Computed values

monoclinic LiKCN2 (No. 13); r2SCAN shifted to the HSE06 gap; direct absorption edge (α = 1 μm⁻¹) 5.73 eV; calculated offset of the absorption onset above the band gap 0.82 eV; direct absorption edge (α = 10 μm⁻¹) 6.08 eV; direct contribution to the absorption coefficient at 589 nm 0.00 per μm; ideal solar cell efficiency for a 0.5 μm thick absorber with direct absorption only 0.0 %
tetragonal CsClF4 (No. 140); DFT (r2SCAN); ⟨q_Bader⟩(Cs) 0.96 e; ⟨q_Bader⟩(Cl) 1.22 e; ⟨q_Bader⟩(F) -0.54 e
tetragonal BiPtMg2 (No. 123); DFT (r2SCAN); elastic modulus c11 86.1 GPa; elastic modulus c12 83.1 GPa; elastic modulus c13 49.8 GPa; elastic modulus c33 66.1 GPa; elastic modulus c44 2.5 GPa; elastic modulus c66 26.8 GPa
orthorhombic SnAlAgS4 (No. 74); DFT (r2SCAN); electron effective mass along a 0.23 mₑ; effective electron mass in the c direction 0.24 mₑ; electron effective mass along b 0.30 mₑ
Sc3Au2Sn (Cmmm); DFT (r2SCAN); unscreened Drude ħω_p 3.90 eV; lowest of the three principal unscreened plasma energies 3.72 eV; lowest plasmon frequency 12.93 eV; solar-weighted absorptance of an optically thick sample 47 %; luminous transmittance of a 10 nm thick film 33 %; spectral width of the indefinite-permittivity range 0.00 eV
hexagonal GaAuMn4N2 (No. 187); DFT (r2SCAN); plasma energy 2.73 eV; RMS Fermi velocity 2.97 ×10⁵ m/s; ρλ 22.5 ×10⁻¹⁶ Ω m²; lowest plasma frequency ωp 1.38 eV; max. plasma freq. 3.19 eV; product of bulk resistivity and mean free path (ρ0λ) along the optimal axis 17.0 ×10⁻¹⁶ Ω m²
monoclinic CuPdSr2 (No. 11); DFT (r2SCAN); ⟨q_Bader⟩(Sr) 1.27 e; ⟨q_Bader⟩(Pd) -1.56 e; ⟨q_Bader⟩(Cu) -0.98 e
Y3ZnAl3Ge2 (P-62m); DFT (r2SCAN); ⟨q_Bader⟩(Y) 1.54 e; ⟨q_Bader⟩(Zn) -1.43 e; ⟨q_Bader⟩(Al) 0.37 e; ⟨q_Bader⟩(Ge) -2.16 e
cubic SnInPt (No. 216); DFT (r2SCAN); plasma energy 6.94 eV; RMS Fermi velocity 11.7 ×10⁵ m/s; ρλ 12.4 ×10⁻¹⁶ Ω m²
C6H20N3O8P (P21); r2SCAN+rVV10 shifted to the HSE06 gap; static index of refraction (electronic only) 1.58; optical dielectric constant 2.49; n at 589 nm 1.59; double refraction at long wavelengths 0.100; optical anisotropy Δn (589 nm) 0.107; νd 56
monoclinic FeSc3Ge3 (No. 12); DFT (r2SCAN); ⟨q_Bader⟩(Sc) 1.50 e; ⟨q_Bader⟩(Fe) -0.29 e; ⟨q_Bader⟩(Ge) -1.41 e
Tl2SbOF5 (I4mm); r2SCAN+rVV10; n-type DOS effective mass 1.2 mₑ; 300 K effective density of conduction-band states NC 3.3e+19 cm⁻³; energy difference between the first and second conduction bands 1.05 eV; effective mass of holes 1.4 mₑ; mdh* 6.1 mₑ; VB effective density of states at 300 K 3.8e+20 cm⁻³